Q: What does HSEsol give for Ge1 Mg2 O6 Ti1 in #146 (at the lattice parameters of Mg2SnGeO6)?
A: The theoretical smallest direct gap is 4.655 eV.

Q: What does HSE06@PBE give for a nanosheet of arsenic telluride (isotropic in-plane strain of +4.8%)?
A: The theoretical smallest direct gap is 0.881 eV.

Q: What does HSE06@PBE give for Al3 La2 O9 Y1 in #65 (+3.6% (001) biaxial strain)?
A: The theoretical smallest direct gap is 4.781 eV.

Task: estimate the DFT (PBEsol) result for Hf2TiSiO8 in Cmm2.
Answer: theoretical smallest direct gap 2.060 eV

Task: estimate the DFT (PBEsol) result for Mg2 O6 Ti1 Zr1 in #123.
Answer: theoretical smallest direct gap 0.944 eV

Task: estimate the HSE03 result for ScAlN2 in P3m1 (at 8 GPa).
Answer: theoretical smallest direct gap 4.352 eV

Q: What does PBE0@PBE give for Rb3Sb2Cl9 in P321?
A: The theoretical smallest direct gap is 3.784 eV.

Q: What does revPBE give for Al1 In3 Sb4 in #160 (+4.5% (0001) biaxial strain) (remark: doubtful: the gap is so narrow that the bands may be crossed or inverted)?
A: The theoretical smallest direct gap is 0.181 eV.

Task: estimate the PBE+D3(BJ) result for Al4 As3 P1 in #160.
Answer: theoretical smallest direct gap 2.039 eV

Task: estimate the HSE06@PBE result for Cl12 Cs4 Li1 Na1 Sb2 in #139 (-2% [001] uniaxial strain).
Answer: theoretical smallest direct gap 1.826 eV

Task: estimate the DFT-LDA result for Ge1 O8 Si2 Sn1 in #156.
Answer: theoretical smallest direct gap 2.558 eV

Task: estimate the HSE06@PBE result for rock-salt cesium chloride in #225 (-2% (001) biaxial strain).
Answer: theoretical smallest direct gap 6.432 eV
In the lab, unstrained CsCl (CsCl type, Pm-3m) shows a band gap of 8.3 eV (mostly low-temperature values).

Q: What does HSE06@PBE give for Hf3 O8 Zr1 in #65?
A: The theoretical smallest direct gap is 5.424 eV.

Task: estimate the PBE0 result for Mg3 O4 Zn1 in #221.
Answer: theoretical smallest direct gap 5.969 eV

Q: What does DFT-LDA give for lead zirconate in #38 (-1% (001) biaxial strain)?
A: The theoretical smallest direct gap is 2.782 eV.

Q: What does HSE06 hybrid DFT give for Cd3SSeTe in P3m1?
A: The theoretical smallest direct gap is 0.828 eV.